First-principles data

Ni2Rb4O5 (P21/c) | PBE+U | net magnetic moment μ: 0.00 μ_B/atom
MoNbCo6 (P-6m2) | PET-OMat-S (machine-learned potential) | volume per atom: 11.8 Å³/atom
Sn2Ge3Se2Te3 (Cm) | DFT-PBEsol | shortest Sn–X distance (X in the first shell): 2.824 angstrom | maximum distance from Sn to its first-shell neighbors: 3.208 angstrom
Zr2BaSrO6 (Pmm2) | DFT-PBE | density: 5.612 g cm⁻³ | average distance from each atom to its closest neighbor: 2.242 angstrom | cell parameter a: 4.204 angstrom | b lattice parameter: 8.405 angstrom | unit-cell edge length c: 4.215 angstrom | average nearest-neighbor distance at the 4-coordinate Ba site: 2.954 angstrom
NiCrAs (P-62m), -3.6% biaxial strain in the (0001) plane | MACE-MPA-0 (machine-learned potential) | E_strain: 25.68 meV/atom | mean in-plane stress (negative in compression): -9.030 GPa
Rh2CaO4 (Fd-3m), +4.5% shear strain between [001] and [110] | DFT-PBE | E_strain: 4.802 meV/atom | shear stress component: 2.684 GPa
sodium metaniobate (NaNbO3) (R3c), +2.4% biaxial strain in the (0001) plane | HSEsol | calculated energy band gap: 3.94 eV [measured: unstrained NaNbO3 (perovskite, Pbcm): band gap 3.3 eV]
TaTiS2Se2 (C2/m), -0.75% biaxial strain in the (100) plane | PBE+D3(BJ) | maximum distance from Ta to its first-shell neighbors: 2.569 angstrom | strain perpendicular to the (100) plane: 0.318 %